DFT results

- H interstitial near the amorphous ZrO₂/amorphous Al₂O₃ interface, 2.2 Å into the amorphous Al2O3 from interface 1, bonded to 1 O at charge +1, bonded to 1 Al at charge -1: HSE06 (remark: one site in one model; this method missed its lab check) trap energy ET − EV for the +1/-1 transition, with respect to the a-ZrO₂ valence band 4.05 eV, EC − Et (+1/-1, a-ZrO₂) 1.01 eV, trap energy ET − EV for the +1/-1 transition, with respect to the a-Al₂O₃ valence band 4.02 eV, EC − Et (+1/-1, a-Al₂O₃) 1.41 eV